- Ta8Mo4AsSe23 (space group Cm, No. 8): r2SCAN+rVV10 (remark: the magnetic order is undecided) largest atomic magnetic moment 0.07 Bohr magnetons, saturation magnetization 0.01 T, absolute DOS spin polarization at E_F 38 %
- Ga12SbAs2P9 (space group Cm, No. 8): HSE06 computed band-gap energy 1.30 eV
- NaBaB6Se (space group C2221, No. 20): r2SCAN crystallographic density D_x 3.79 g/cm³, cohesive energy of the solid 5.39 eV/atom
- (131)-oriented HfGaGe surface (space group Cmcm, No. 63): r2SCAN (remark: on (131), with the saddle 0.21 eV below the gas) DFT-r2SCAN reaction barrier for H2 dissociation starting from the free molecule and clean surface 0 eV
- Ca2Cu2Al (space group Immm), (100) surface: r2SCAN surface energy 0.77 J m⁻²
- Gd2Al2Si3O12 (space group I41/acd): r2SCAN (remark: the magnetic order is undecided) net magnetization 0.00 μB per atom
- Ag2HgGeTeSe3 (space group Cm): HSE06 computed band-gap energy 0.39 eV
- PbSeO4 (space group C2/c, No. 15): r2SCAN+rVV10 crystallographic density D_x 6.86 g/cm³, ΔE vs. competing phases -103 meV per atom, cohesive energy of the solid 3.95 eV/atom [measured: PbSeO4 (P21/c): density 6.37 g/cm³ (293 K)]
- Ag4Hg4V3O12(AsO4) (space group C2, No. 5), Hg-on-Ag antisite defect: the study of a defect (r2SCAN, against HSE06's band edges) E_form (mid-gap Fermi level, growth conditions favoring the defect) 0.43 eV
- Co2MoN3 (space group Imm2, No. 44): r2SCAN volume 11.0 Å3/atom
- Lu2Os2O7 (space group Fd-3m, No. 227): HSE06 computed band-gap energy 1.33 eV
- Cs15Ca16RhI16Br32 (space group Cm): r2SCAN0 volume 39.3 Å3/atom